isolated Ru adatom on Cu(100) with 25% Pd in the top layer
functional: transition-state theory on PBEsol with r²SCAN+rVV10's prefactor
remark: not checked against measurements; the added element's arrangement is assumed; the prefactor is assumed, and may be tenfold off
rate per path of exchange with a surface atom (25 °C): 83 s⁻¹
rate per path of exchange with a surface atom (100 °C): 12000 s⁻¹
rate per path of exchange with a surface atom (250 °C): 3.4e+06 s⁻¹
rate per path of exchange with a surface atom (400 °C): 7.9e+07 s⁻¹

amorphous InGaZnO4, O atom (bonded to 1 In, 1 Ga and 1 Zn; 3.53 Å from the defect) at an O vacancy holding two H (charge 0; as two H on metals; the missing O was bonded to 2 Ga and 1 Zn; nearest metals Ga at 1.9 Å, Zn at 2.1 Å, Ga at 2.5 Å, Ga at 3.1 Å and Zn at 3.4 Å)
functional: r²SCAN
remark: not checked against measurements; a learned potential made the glass; with the core hole its sign may differ
initial-state O 1s binding-energy shift (relative to its element's mean in the defect-free film): -0.02 eV
initial-state O 1s binding-energy shift (relative to the same atom without the defect): 0.16 eV

bare W(100), one impact of a neutral 25 eV He atom, incident along the normal, on a line that passes 0.70 Å from W at the top and 1.57 Å from W 1.5 Å below the top, slab at 0 K, at the moment of the greatest force on the projectile
functional: r²SCAN
remark: not checked against measurements; one trajectory, not a mean
potential energy (relative to the slab at rest and the projectile far away): 15.08 eV

monoclinic P21/c Hf0.5Zr0.5O2 doped with 25% Ti on the cation sites, stress-free, one quasi-random Hf12Zr12Ti8O64 cell
functional: r²SCAN+rVV10
remark: not checked against measurements
mean optical permittivity: 5.20